amorphous InGaZnO4 of low density (5.24 g/cm³), Ga atom (bonded to 4 O; 3.94 Å from the defect) (the higher in coupling of 2 such) at interstitial H (charge +1; as a hydroxyl; nearest metals Zn at 2.7 Å, Zn at 2.7 Å, Zn at 2.7 Å, Zn at 3.5 Å and In at 3.8 Å)
functional: LAK on r²SCAN geometries
remark: such values missed their lab check; a learned potential made the glass
⁷¹Ga quadrupole coupling C_Q (eQV_zz/h): 10.8 MHz

α-cristobalite SiO2(101) with 4.9 single silanols per nm², reaction O-H* + SiMe2(NMe2)2 → O-SiMe2(NMe2)* + HNMe2 (first ligand exchange), 1.63 nm² cell
functional: r²SCAN+rVV10
remark: not checked against measurements; the by-product is still bonded
energy change from separated reactants to products still adsorbed on the surface: -0.49 eV

otherwise clean Si(001)-2×1, reaction F* + H* → HF(g) (recombinative desorption) at the two atoms of one dimer (Si-F and Ge-H), simulation box cross-sectional area: 2.36 nm2
functional: HSE06-D3(BJ)//r²SCAN+rVV10
remark: r2SCAN+rVV10 missed its lab check on barriers
activation energy: 2.39 eV
E(TS) − E(adsorbed products): 0.16 eV
overall barrier height including desorption, max(Ej − Ei) over all states i and later states j: 2.46 eV

amorphous indium gallium zinc oxide with an atomic ratio of In:Ga:Zn = 1:3:2, Ga atom (bonded to 4 O at 1.81 to 1.87 Å), defect-free, melt-quenched sample 3
functional: r²SCAN with semicore states
remark: such values missed their lab check; a learned potential made the glass
⁷¹Ga quadrupole coupling C_Q (eQV_zz/h): -21.4 MHz

bare W(110), (diisopropylamino)silane adsorbed on a full inhibitor layer of aniline (bound by aniline → C6H6N* + ½ H2; 2.0 per nm²), less one molecule per cell,, 1.48 nm² cell
functional: optB88-vdW//r²SCAN+rVV10
remark: not checked against measurements
molecular ΔE_ads (negative for binding): -3.12 eV

6-cation-layer free-standing (10-10) slab of hexagonal wurtzite ZnO (P63mc), 2×1 supercell, 1 NH3 adsorbed on each surface per 34 Å² cell
functional: one-shot HSE06 on r²SCAN+rVV10 orbitals and geometries
remark: not checked against measurements; sensitive to the arrangement of H
ΔIP vs. bare film (bulk VBM reference, mean of both surfaces): -2.19 eV

4H-carborundum, vacancy–Mg defect pair (V_C–Mg_Si), at the hexagonal C site and the quasi-cubic Si site, total magnetic moment 1 μB (charge -1) and 0 μB (charge -2), metastable state of charge -1
functional: DFT (r2SCAN)
remark: such values missed their lab check
free-to-bound emission linewidth at 0 K (hole capture in charge state -2): 0.39 eV

initially bare Cu(110), after adsorbing 8.4 I per nm², removal of one surface atom as CuI(g), 0.72 nm² cell
functional: rev-vdW-DF2//r²SCAN+rVV10
remark: not checked against measurements; a rebuilt layer, which a real surface needn't reach; an upper bound
energy cost of removal at the easiest site found, with any ligands abstracted from the surface: 2.52 eV

cubic ZrO2 (111) slab model (space group P-43m, 2 cation layers, no substrate), clean surface
functional: r²SCAN+rVV10
remark: not checked against measurements; the film left that phase as it relaxed, and what it became depends on the search
mean effective coordination number CN_eff for cation plane 1 from the top surface and its counterpart from the bottom surface: 6.5

Si-for-W substitution at the (103)[010] symmetric tilt grain boundary in WSi2 with the C11b structure, boundary-plane supercell of 1.00 nm² containing one antisite atom
functional: DFT (PBEsol)
remark: not checked against measurements
Rice-Wang embrittlement energy per antisite atom, negative if embrittling, antisite atom at the most stable site of either fracture surface: -2.94 eV

aminated m-HfO2(001) slab carrying bridge-bonded NH2 (3.8 nm⁻²) and bridge-bonded OH (3.8 nm⁻²), reaction N-H* + SiMe3(NMe2) → N-SiMe3* + HNMe2 (SiMe3(NMe2) = (dimethylamino)trimethylsilane), A = 1.06 nm², P = 10 Pa
functional: transition-state theory on HSE06-D3(BJ)//r²SCAN+rVV10
remark: r2SCAN+rVV10 missed its lab check on sticking probabilities; a lower path may exist; the slab has a lower form
activation energy for reaction out of the adsorbed state from the Arrhenius equation at 250 °C: 1.59 eV
log10(k/s⁻¹) from the adsorbed state at 250 °C: -4.4
log10 of the back-reaction rate constant in s⁻¹ at 250 °C: -5.6
log10 of the reactive sticking coefficient at 250 °C: -14.6

titanium monosilicide in #62, migration of the N interstitial, transport along [001], the axis of lowest mobility
functional: r²SCAN+rVV10 + harmonic transition-state theory on rescaled r²SCAN geometries and vibrations
remark: not checked against measurements
log₁₀[D(100 °C)/(m² s⁻¹)]: -27.1
log₁₀[D(400 °C)/(m² s⁻¹)]: -17.9
log₁₀[D(800 °C)/(m² s⁻¹)]: -13.6
effective activation energy of diffusivity, −kB d(ln D)/d(1/T), at 400 °C: 1.53 eV
common logarithm of the diffusion frequency factor D₀ in m²/s at 400 °C: -6.4